NaH<sub>4</sub>PO<sub>5</sub> (P2<sub>1</sub>/m) was studied in GGA-PBEsol, where its effective mass of electrons equals 0.51 m_0.
YCl<sub>3</sub> (C2/m) was studied in LAK (remark: doubtful), where its effective mass of electrons equals 1.20 m_0.
Within r²SCAN, a freestanding sheet of PbSiCS (R3m) (2 layers thick) (remark: doubtful: the differences between the cells may be largely numerical noise or rounding) is found to have an effective mass of electrons of 0.24 m_0.
Within DFT-LDA, a freestanding sheet of Ge<sub>2</sub>SSe (Pmc2<sub>1</sub>) (2 layers thick) (remark: doubtful) is found to have an effective mass of electrons of 0.31 m_0.
Ga2TeSe (P63mc) was studied in DFT-LDA, where its effective mass of electrons equals 0.08 m_0.
Within GGA-PBE, SnSiO4 (C2221) is found to have an effective mass of electrons of 0.58 m_0.
Co<sub>2</sub>InLi<sub>3</sub>O<sub>6</sub> (C2/m) was studied in r²SCAN, where its effective mass of electrons equals 1.92 m_0.
Sn<sub>2</sub>SiGe<sub>7</sub>C<sub>10</sub> (C2) was studied in GFN1-xTB (tight binding), where its effective mass of electrons equals 0.52 m_0.
A freestanding sheet of Mo<sub>2</sub>S<sub>3</sub>Se was studied in r²SCAN, where its effective mass of electrons equals 0.44 m_0.
Sb<sub>2</sub>SeTe<sub>2</sub> (P2<sub>1</sub>/m) was studied in GGA-PBE, where its effective mass of electrons equals 0.13 m_0.
Within r²SCAN, Cd<sub>12</sub>S<sub>9</sub>Te<sub>2</sub>Se (P31m) is found to have an effective mass of electrons of 0.13 m_0.
Within vdW-DF-C09, a freestanding sheet of ZrHf<sub>4</sub>Se<sub>10</sub> (C2/m) (1 ML) (remark: doubtful) is found to have an effective mass of electrons of 0.37 m_0.
Within DFT-LDA, Al<sub>2</sub>InP<sub>2</sub>As (P3m1) is found to have an effective mass of electrons of 0.34 m_0.
Within r²SCAN+rVV10, a freestanding sheet of BN (P-6m2) (2 layers thick) is found to have an effective mass of electrons of 0.48 m_0.
Within DFT-LDA, spinel In<sub>2</sub>MgO<sub>4</sub> is found to have an effective mass of electrons of 0.26 m_0.
Within rev-vdW-DF2, WMoSeTe3 (P21/m) (remark: doubtful) is found to have an effective mass of electrons of 0.53 m_0.
Within GGA-PBE, SnNiLa<sub>2</sub>O<sub>6</sub> (P2<sub>1</sub>/c) (remark: doubtful) is found to have an effective mass of electrons of 1.84 m_0.
SnGe7Se5TeS2 (Pm) was studied in rev-vdW-DF2, where its effective mass of electrons equals 0.24 m_0.
Within GGA-PBEsol, Mg2Zn2S3Se (Pmm2) is found to have an effective mass of electrons of 0.19 m_0.
Within r²SCAN+rVV10, a sheet of ordered InTe₀.₂₅S₀.₂₅Se₀.₅ (Cm, monoclinic) (2 layers) is found to have an effective mass of electrons of 0.19 m_0.
W<sub>2</sub>MoSe<sub>3</sub>Te<sub>3</sub> (Cm) was studied in PBE+D3(BJ) (remark: doubtful), where its effective mass of electrons equals 0.50 m_0.
SrCaBrCl3 (R3m) was studied in rev-vdW-DF2, where its effective mass of electrons equals 0.35 m_0.
Within GGA-PBEsol, PbSnZr<sub>2</sub>Sr<sub>4</sub>O<sub>12</sub> (P4/m) is found to have an effective mass of electrons of 0.38 m_0.
Within GGA-PBE, Ga<sub>5</sub>P<sub>4</sub>Sb (Imm2) is found to have an effective mass of electrons of 0.07 m_0.